Simulation summary

Q: What does DFT-r2SCAN give for tetragonal AuI4Na5 (I4/mmm)?
A: The density is 4.20 g/cc, the formation energy with respect to competing phases is 57 meV/atom and the cohesive energy is 2.58 eV per atom.

Task: estimate the r²SCAN with spin-orbit coupling in second variation result for TaMnSb2 (P-3m1).
Answer: magnetic anisotropy energy density K calculated with the r²SCAN functional -7.37 MJ/m³, E_MCA per magnetic atom from r2SCAN -4.016 meV and orbital magnetic moment of the most magnetic atom (r2SCAN) 0.065 μB

Q: What does DFT-r2SCAN give for Na2UTcO6 (P21/c)?
A: The E_form is -2.47 eV per atom.

Task: estimate the DFT-r2SCAN result for hexagonal BOs3SiTa (P-62m).
Answer: mean atomic volume 12.7 A^3/atom

Task: estimate the DFT-r2SCAN result for the tetragonal Mn6NZn2 (112) surface (I4/mmm).
Answer: surface energy σ 1.66 J m-2

Task: estimate the DFT-r2SCAN result for orthorhombic O3Rb2Zr (Cmc2_1) (gap: G0W0, wavelength: 589, thickness: 500).
Answer: calculated Kane energy at the minimum direct band gap 0.02 eV

Task: estimate the DFT-r2SCAN result for hexagonal BiCSc2 (P6_3/mmc).
Answer: bulk modulus K 97 GPa

Task: estimate the DFT-r2SCAN result for Nb6OsPt (Pm-3).
Answer: E_form -0.40 eV per atom

Q: What does DFT-r2SCAN give for rhombohedral As8Li5Zr6 (R-3m)?
A: The mean atomic volume is 18.3 A^3/atom.

Q: What does DFT-PBE give for rhombohedral Br2CuNa (R-3m)?
A: The bulk modulus K is 12 GPa.

Task: estimate the r²SCAN+U result for orthorhombic Mn3O9Sr4 (Imm2).
Answer: mean atomic volume 13.2 A^3/atom

Task: estimate the vdW-DF-cx result for trigonal AgNb2Se4 (P3m1).
Answer: calculated energy band gap 0.00 eV

Task: estimate the r²SCAN+U result for tetragonal F8Sr2U (I4/mmm) (remark: the magnetic order is undecided).
Answer: site magnetic moment (max.) 1.72 μB, net magnetization 0.12 T and energy by which FM order is favored over the best competing order 0.0 meV per magnetic atom

Q: What does r²SCAN+rVV10 give for BaPd4P4 (I4/mmm) (no spin)?
A: The mean atomic volume is 19.2 A^3/atom.

Task: estimate the DFT-r2SCAN result for tetragonal CdCu2HfTe4 (P-42m).
Answer: density 6.39 g/cc, formation energy with respect to competing phases 33 meV/atom and cohesive energy 3.56 eV per atom

Q: What does r²SCAN+U give for FeCrTeO6 (P42nm)?
A: The calculated E_g^dir is 1.67 eV.